DFT results

NiIrMnV [Pmmm, #47] | r²SCAN+rVV10 (remark: doubtful) | softest optical mode frequency at q = 0 (negative if unstable): 160.6 cm^-1
SnS$_{2}$, two-dimensional (2D) nanosheet, -2.4% biaxial strain in its plane | PET-OMAD-S (machine-learned potential) | softest optical mode frequency at q = 0 (negative if unstable): 194.8 cm^-1
GaCo$_{3}$Mg$_{2}$ [R$\bar{3}$m, #166] | SevenNet-l3i5 (machine-learned potential) | softest optical mode frequency at q = 0 (negative if unstable): 99.49 cm^-1
Pd$_{4}$Ni$_{3}$La$_{2}$ [Fmmm, #69] | MACE-MPA-0 (machine-learned potential) | softest optical mode frequency at q = 0 (negative if unstable): 38.49 cm^-1
TiPtSi2 [Pmmm] | PET-OMat-S (machine-learned potential) (remark: doubtful: it relaxed to a cell whose proportions differ from the given one's by over 8%) | softest optical mode frequency at q = 0 (negative if unstable): 33.54 cm^-1
PtNiW$_{2}$ [Pmmm, #47] | PBEsol | softest optical mode frequency at q = 0 (negative if unstable): 88.50 cm^-1
ZnCo$_{3}$Fe$_{2}$ [P$\bar{3}$m1, #164] | MACE-MPA-0 (machine-learned potential) | softest optical mode frequency at q = 0 (negative if unstable): 90.62 cm^-1
AlPtCuRu [F$\bar{4}$3m, #216] | SOGGA | softest optical mode frequency at q = 0 (negative if unstable): 128.0 cm^-1